First-principles data

| Crystal | Symmetry | System | Theory | Remark | Nuclear quadrupole coupling constant C_Q of ⁴⁷Ti [MHz] |
|---|---|---|---|---|---|
| rutile TiO2 | P42/mnm | Mo on Ti's site, charge +1, spin 1/2, about Cs symmetry, nucleus: Ti with 6 O at 1.91 to 2.02 Å, 2.99 Å from the atom with the most spin, mean of 2 alike | PBEsol on HSE06 geometries | not checked against measurements; its structure isn't quite that of the measured centre | -14.6 |
| 4H-silicon carbide | P6₃mc, no. 186 | N_{C}-Ti_{Si} associate, 4H polytype, charge 0, spin 1/2, on the hexagonal site of C and the quasi-cubic site of Si, about Cs symmetry, nucleus: Ti with 3 C at 2.01 to 2.13 Å and 1 N at 2.11 Å, part of the defect and with the most spin | r²SCAN on HSE06 geometries | not checked against measurements | -25.7 |